DFT results

ωB97X-D3(BJ) predicts that gaseous Hf(NMe2)3(SMe) (name: tris(dimethylamido)(methanethiolato)hafnium) has a largest N-Hf-S angle of 112 degrees.